| Crystal | Symmetry | System | Functional | Remark | Result |
|---|---|---|---|---|---|
| LiMnTe2 | Pnnm | - | r2SCAN | - | self-consistent bound on the energy product in r2SCAN 46 kJ/m³; magnetisation μ0M in r2SCAN 0.48 T |
| NaNiInF6 | P321 | - | r²SCAN+U | the magnetic order is undecided | largest atomic moment 1.76 μB; magnetisation 0.07 T; lead of parallel spins over the best other order 0.0 meV per magnetic atom |
| Li₂PbO₃ | C2/m, #12 | - | r2SCAN | - | density 6.88 g/cm³; energy above competing phases 9 meV/atom; cohesive energy 3.99 eV/atom |
| BaCu₂Ge₂ | I4/mmm, #139 | no spin | r2SCAN | - | formation energy -0.34 eV/atom |